We ran rVV10 on W2P3 (space group P63/mmc) and found that its electronic DOS in a window of about ±0.2 eV centered on the Fermi energy is 0.757 states/eV per atom.

We ran AM05 on LaCo₂GeSi (space group No. 107) and found that its electronic DOS in a window of about ±0.2 eV centered on the Fermi energy is 0.829 states/eV per atom.

When GeSi₇C₂ (space group No. 160) is calculated with r²SCAN, the electronic DOS in a window of about ±0.2 eV centered on the Fermi energy is 0.070 states/eV per atom, the G_VRH is 73.77 GPa, the Hill-averaged Young's modulus is 181.0 GPa, the elastic tensor component C11 is 192.3 GPa, the elastic tensor component C12 is 51.22 GPa and the elastic tensor component C13 is 59.28 GPa.

When TaW₂Mo₂C₅ (space group No. 156) is calculated with OFR2, the electronic DOS in a window of about ±0.2 eV centered on the Fermi energy is 0.288 states/eV per atom.

We ran WC on SrPd₂Sn₂ (space group No. 139) and found that its electronic DOS in a window of about ±0.2 eV centered on the Fermi energy is 0.549 states/eV per atom.

When MgHg₃O₄ (space group No. 47) is calculated with LDA, the electronic DOS in a window of about ±0.2 eV centered on the Fermi energy is 0.194 states/eV per atom.

When AuNiIn (space group No. 216) is calculated with LDA, the electronic DOS in a window of about ±0.2 eV centered on the Fermi energy is 0.635 states/eV per atom and the mean carrier speed at the Fermi energy is 6.595 10⁵ m/s.

When Ba₂MgRh (space group No. 160) is calculated with LDA, the electronic DOS in a window of about ±0.2 eV centered on the Fermi energy is 0.934 states/eV per atom and the mean carrier speed at the Fermi energy is 2.833 10⁵ m/s.

When TaZr2MoP4 (space group Pmm2) (on the lattice of TaNb2MoP4) is calculated with r²SCAN, the electronic DOS in a window of about ±0.2 eV centered on the Fermi energy is 0.560 states/eV per atom.

We ran GGA-PBEsol on Nb2W3 (space group R-3m) and found that its electronic DOS in a window of about ±0.2 eV centered on the Fermi energy is 0.490 states/eV per atom, its G_VRH is 107.0 GPa, its Hill-averaged Young's modulus is 283.2 GPa, its elastic tensor component C11 is 402.0 GPa, its elastic tensor component C12 is 190.6 GPa and its elastic tensor component C13 is 205.8 GPa.

We ran vdW-DF-C09 on YPd₂Ge₂ (space group No. 139) and found that its electronic DOS in a window of about ±0.2 eV centered on the Fermi energy is 0.513 states/eV per atom.

When Heusler MnCo₂Si (space group No. 225) (+1.5% biaxial strain in the (110) plane) is calculated with HSE, the electronic DOS in a window of about ±0.2 eV centered on the Fermi energy is 0.256 states/eV per atom, the spin polarisation in the vicinity of the Fermi level is 36.05 %, the highest spin magnetic moment among all atomic sites is 3.515 μB, the strain energy Es is 6.219 meV/atom and the ⟨σ∥⟩ (tension positive) is 5.670 GPa. Measurements on unstrained MnCo2Si (L21, Fm-3m) find an ordered moment of 3.6 μB (for Mn).

When SrSn₄ (space group No. 139) is calculated with HSE, the electronic DOS in a window of about ±0.2 eV centered on the Fermi energy is 0.359 states/eV per atom.

We ran r2SCAN+rVV10 on Ni₃Ge (space group No. 139) and found that its electronic DOS in a window of about ±0.2 eV centered on the Fermi energy is 0.631 states/eV per atom and its mean carrier speed at the Fermi energy is 3.833 10⁵ m/s.

We ran LDA on V₆CN₂ (space group No. 162) and found that its electronic DOS in a window of about ±0.2 eV centered on the Fermi energy is 0.526 states/eV per atom.

When Ni₈Ga (space group No. 139) is calculated with r²SCAN, the electronic DOS in a window of about ±0.2 eV centered on the Fermi energy is 0.997 states/eV per atom, the spin polarisation in the vicinity of the Fermi level is -63.12 % and the highest spin magnetic moment among all atomic sites is 0.607 μB.

We ran LDA on niobium (space group No. 227) and found that its electronic DOS in a window of about ±0.2 eV centered on the Fermi energy is 1.056 states/eV per atom.

When RuPtCoNi₅ (space group No. 123) is calculated with r²SCAN, the electronic DOS in a window of about ±0.2 eV centered on the Fermi energy is 1.037 states/eV per atom, the spin polarisation in the vicinity of the Fermi level is -57.66 % and the highest spin magnetic moment among all atomic sites is 2.114 μB.

We ran HSEsol on HfPt₄ (space group No. 87) and found that its electronic DOS in a window of about ±0.2 eV centered on the Fermi energy is 0.691 states/eV per atom.

When CaYSn₂ (space group No. 38) is calculated with BEEF-vdW, the electronic DOS in a window of about ±0.2 eV centered on the Fermi energy is 0.655 states/eV per atom and the mean carrier speed at the Fermi energy is 3.783 10⁵ m/s.

When epsilon-iron (+1.5% shear strain between [0001] and [1-100]) is calculated with HSE, the electronic DOS in a window of about ±0.2 eV centered on the Fermi energy is 0.793 states/eV per atom, the mean carrier speed at the Fermi energy is 5.379 10⁵ m/s, the strain energy Es is 1.384 meV/atom and the σ_shear is 3.057 GPa.

When Pd₂B (space group No. 194) is calculated with GGA-PBEsol, the electronic DOS in a window of about ±0.2 eV centered on the Fermi energy is 0.551 states/eV per atom.

We ran r²SCAN on PtZn₂In (space group No. 119) and found that its electronic DOS in a window of about ±0.2 eV centered on the Fermi energy is 0.155 states/eV per atom, its mean carrier speed at the Fermi energy is 12.16 10⁵ m/s, its direction-averaged Drude plasma frequency is 6.433 eV, its Drude plasma frequency for light polarized in the basal plane is 7.004 eV, its bare c-axis plasma frequency ωp,c is 5.103 eV and its ρ0λ averaged over transport directions is 15.36 10⁻¹⁶ Ω m².

We ran r²SCAN on TiTaCr₄ (space group No. 216) (+2% biaxial strain in the (110) plane) and found that its electronic DOS in a window of about ±0.2 eV centered on the Fermi energy is 0.580 states/eV per atom, its strain energy Es is 12.03 meV/atom and its ⟨σ∥⟩ (tension positive) is 6.954 GPa.

We ran vdW-DF2 on CaScZn₄ (space group No. 47) (+1% biaxial strain in the (001) plane) and found that its electronic DOS in a window of about ±0.2 eV centered on the Fermi energy is 0.701 states/eV per atom, its strain energy Es is 1.162 meV/atom and its ⟨σ∥⟩ (tension positive) is 0.929 GPa.

We ran AM05 on B₄N₂PAs (space group No. 160) (+2.4% uniaxial strain along [11-20]) and found that its electronic DOS in a window of about ±0.2 eV centered on the Fermi energy is 0.023 states/eV per atom.

We ran r²SCAN on WPd₂ (space group No. 71) (+1% biaxial strain in the (001) plane) and found that its electronic DOS in a window of about ±0.2 eV centered on the Fermi energy is 0.542 states/eV per atom, its mean carrier speed at the Fermi energy is 5.291 10⁵ m/s, its strain energy Es is 4.636 meV/atom and its ⟨σ∥⟩ (tension positive) is 4.889 GPa.

When YCu₃Si₂ (space group No. 65) is calculated with GGA-PBEsol, the electronic DOS in a window of about ±0.2 eV centered on the Fermi energy is 0.291 states/eV per atom, the G_VRH is 68.61 GPa, the Hill-averaged Young's modulus is 175.2 GPa, the direction-averaged Drude plasma frequency is 5.060 eV, the ρ0λ averaged over transport directions is 14.27 10⁻¹⁶ Ω m² and the ν_VRH is 0.276.

We ran r²SCAN on PdAg (space group No. 221) (remark: doubtful: the average over energy may be far from the value at the Fermi level itself, and can even change the other way) and found that its electronic DOS in a window of about ±0.2 eV centered on the Fermi energy is 0.477 states/eV per atom.

When Ba₂AgAuAs₂ (space group No. 187) is calculated with LDA, the electronic DOS in a window of about ±0.2 eV centered on the Fermi energy is 0.081 states/eV per atom.

When NiIn₆ (space group No. 123) is calculated with HISS+SOC, the electronic DOS in a window of about ±0.2 eV centered on the Fermi energy is 0.362 states/eV per atom.

We ran LAK on AuSn (space group No. 187) and found that its electronic DOS in a window of about ±0.2 eV centered on the Fermi energy is 0.432 states/eV per atom and its mean carrier speed at the Fermi energy is 10.82 10⁵ m/s.